rock-salt MgS, +0.75% biaxial strain in the (111) plane by TASK -> electron band mass 0.39 m_e
WMo3S3Se5 [No. 156], -3.6% biaxial strain in the (0001) plane by DFT (PBEsol) (remark: doubtful: the gap is so narrow that the bands may be inverted) -> electron band mass 0.51 m_e
W2SeTe3 [P-6m2], P3m1 order with 0% unlike pairs by DFT-LDA -> electron band mass 0.40 m_e
Ca2SnTiO6 [No. 123] by DFT (PBEsol) -> electron band mass 0.63 m_e
Ba2ZrPbO6 [Fm-3m], -1.5% biaxial strain in the (111) plane by DFT (PBEsol) -> electron band mass 0.37 m_e
ZrSiO4 [No. 113], at 2.5 GPa by DFT (PBE) (remark: doubtful) -> electron band mass 2.55 m_e
Ta2O5 [No. 59], -0.5% uniaxial strain along [001] by DFT (PBE) -> electron band mass 0.44 m_e
Ge2SiN4 [No. 6] by DFT (PBEsol) -> electron band mass 0.33 m_e